Computed values

Q: What does HSE06 on r2SCAN geometries give for an O atom (neighbours In at 2.06 Å (which has 6 O), In at 2.07 Å (6 O), In at 2.14 Å (4 O); 3.14 Å from the defect) at an O vacancy with one H 3.4 Å away (charge 0; as H on metal; the missing O was bonded to 2 In and 1 Ga; the metals nearest to the vacant site are In at 2.0 Å, In at 2.1 Å, In at 3.4 Å, In at 3.5 Å and In at 3.7 Å) in amorphous oxide of In and Ga in the atomic ratio 3:1 (remark: not checked against measurements; a learned potential made the glass; this form is never the stable one in HSE06)?
A: The isotropic ¹⁷O hyperfine coupling is -59.5 MHz, the principal ¹⁷O hyperfine value (smallest in size) is -44.3 MHz, the principal ¹⁷O hyperfine value (middle in size) is -44.3 MHz and the principal ¹⁷O hyperfine value (largest in size) is -89.9 MHz.

Task: estimate the r2SCAN meta-GGA result for an O atom (neighbours Ga at 1.83 Å (which has 3 O), Ga at 1.95 Å (5 O), In at 2.23 Å (6 O); 2.86 Å from the defect) at an O vacancy (charge +1; the missing O was bonded to 2 In and 1 Ga; nearest metals Ga at 1.8 Å, In at 2.1 Å, In at 2.3 Å, In at 3.2 Å and Ga at 3.3 Å) in amorphous oxide of In and Ga in the atomic ratio 2:1 (remark: not checked against measurements; a learned potential made the glass; the structure isn't a minimum in HSE06; it may ionize in a larger cell; this form is never the stable one in HSE06).
Answer: isotropic ¹⁷O hyperfine coupling -63.6 MHz, principal ¹⁷O hyperfine value (smallest in size) -53.0 MHz, principal ¹⁷O hyperfine value (middle in size) -53.3 MHz and principal ¹⁷O hyperfine value (largest in size) -84.4 MHz

Task: estimate the LAK on r2SCAN geometries result for an O atom (neighbours Zn at 1.91 Å (which has 4 O), Zn at 1.92 Å (4 O), Zn at 1.94 Å (3 O); 2.69 Å from the defect) at an O vacancy with one H 3.4 Å away (charge 0; as H on metal; the missing O was bonded to 1 In, 2 Ga and 1 Zn; the metals nearest to the vacant site are In at 1.8 Å, Zn at 2.0 Å, Ga at 2.5 Å, Ga at 3.2 Å and Ga at 3.3 Å) in amorphous indium gallium zinc oxide with an atomic ratio of In:Ga:Zn = 1:2:1 (remark: not checked against measurements; a learned potential made the glass; this form is never the stable one in HSE06).
Answer: isotropic ¹⁷O hyperfine coupling -52.4 MHz, principal ¹⁷O hyperfine value (smallest in size) -41.3 MHz, principal ¹⁷O hyperfine value (middle in size) -41.8 MHz and principal ¹⁷O hyperfine value (largest in size) -74.0 MHz

Q: What does HSE06 on r2SCAN geometries give for an O atom (neighbours Ga at 1.83 Å (which has 4 O), Ga at 1.91 Å (5 O), Ga at 2.05 Å (5 O); 2.73 Å from the defect) at an O vacancy holding one H (charge 0; as H on metal; the missing O was bonded to 4 Ga; nearest metals Ga at 1.7 Å, Ga at 2.2 Å, Ga at 2.2 Å, Ga at 2.3 Å and Ga at 3.4 Å) in Ga2O3 with an amorphous structure (remark: not checked against measurements; a learned potential made the glass; this form is never the stable one in HSE06)?
A: The isotropic ¹⁷O hyperfine coupling is -93.0 MHz, the principal ¹⁷O hyperfine value (smallest in size) is -85.0 MHz, the principal ¹⁷O hyperfine value (middle in size) is -85.0 MHz and the principal ¹⁷O hyperfine value (largest in size) is -109 MHz.

Task: estimate the r2SCAN meta-GGA result for an O atom (neighbours Zn at 1.98 Å (which has 2 O), Zn at 2.04 Å (4 O), Zn at 2.16 Å (4 O), In at 2.22 Å (5 O), Zn at 2.28 Å (4 O); 3.1 Å from the defect) at an O vacancy holding one H (charge 0; as H on metal; the missing O was bonded to 1 In and 3 Zn; nearest metals Zn at 1.7 Å, Zn at 2.0 Å, Zn at 2.2 Å, In at 2.7 Å and Zn at 3.2 Å) in amorphous oxide of In and Zn in the atomic ratio 1:5 (remark: not checked against measurements; a learned potential made the glass).
Answer: isotropic ¹⁷O hyperfine coupling -52.7 MHz, principal ¹⁷O hyperfine value (smallest in size) -41.6 MHz, principal ¹⁷O hyperfine value (middle in size) -41.8 MHz and principal ¹⁷O hyperfine value (largest in size) -74.7 MHz

Task: estimate the HSE06 on r2SCAN geometries result for an O atom (neighbours Ga at 1.84 Å (which has 2 O), Ga at 1.94 Å (5 O), In at 2.18 Å (6 O); 2.68 Å from the defect) at an O vacancy holding one H (charge 0; as H on metal; the missing O was bonded to 1 In, 1 Ga and 1 Zn; nearest metals Ga at 1.3 Å, Zn at 2.2 Å, In at 2.3 Å, In at 3.1 Å and Ga at 3.5 Å) in InGaZnO4 quenched into the amorphous state at 270 K ps⁻¹ (remark: not checked against measurements; a learned potential made the glass; it may ionize in a larger cell; this form is never the stable one in HSE06).
Answer: isotropic ¹⁷O hyperfine coupling -45.7 MHz, principal ¹⁷O hyperfine value (smallest in size) -32.5 MHz, principal ¹⁷O hyperfine value (middle in size) -33.1 MHz and principal ¹⁷O hyperfine value (largest in size) -71.3 MHz